DFT results

With HSE12+SOC, we obtain for the (110) surface of RbAuC2 (P4/mmm) (12.6 Å film) a calculated direct gap E_g,dir of 3.001 eV. With LDA, we obtain for ordered In0.5Ga0.5P0.5As0.5 (No. 3) a calculated energy separation between the highest filled and lowest empty states of 0.178 eV. Calculations on a film, in (100) orientation, of CaAu2GaAl (approximately 8 Å thick, with Mg on the outermost Al sites) with PBEsol yield a mean NN distance of 2.675 Å, a thickness between the outermost atoms of 6.584 Å and a nearest-neighbour distance from a substitution site to the rest of the slab of 2.698 Å. With r2SCAN, we obtain for Mg4Pd3 (No. 148) a cell parameter a of 11.96 Å and a c of 5.543 Å. Calculations on a neutral nitrogen vacancy defect in SrLaRh2N2 (No. 115) (24 atoms per supercell, pure elements as reference) with PBEsol (remark: doubtful) yield a ΔE_f of 3.16 eV. With PBEsol, we obtain for the (110) surface of K3CrH6 (Fm-3m) (8.9 Å film) a surface energy of 0.40 J/m². With HSE06, we obtain for the (110) surface of Ag2GeTe3 (Cmc21) (19.8 Å film) an ionization potential (IP) of 5.42 eV. Calculations on Lu substituting for Sc in ScCo4Sb2 (P42/mnm) (1 in 4) with r2SCAN yield a ΔE_sub of -0.11 eV. With r2SCAN, we obtain for a nanosheet of MgSnO2 (No. 25) (1-layer) a calculated direct gap E_g,dir of 2.764 eV. With SevenNet-l3i5 (machine-learned potential), we obtain for ordered W0.2Mo0.8Ge2 (No. 69) an isotropic shear modulus μ (Hill approximation) of 70.31 GPa, a polycrystalline Young's modulus (Hill) of 185.3 GPa, a Hill-averaged Poisson ratio of 0.318, a longitudinal acoustic velocity (polycrystalline average) of 5.322 km/s, a polycrystalline transverse sound velocity of 2.751 km/s and a θ_D from elastic constants of 368.4 K. With PBEsol, we obtain for the (110) facet of RbKAuAs (No. 40) (4.9 Å slab) a mean NN distance of 2.851 Å, a distance between the top and bottom atomic planes of the slab of 4.660 Å and a minimum atomic pair distance r_min of 2.396 Å. Calculations on titanium-site hafnium in ordered inverse spinel Zn2TiO4 (sublattice concentration 1/4) with PBEsol yield a ΔE_sub of -0.70 eV.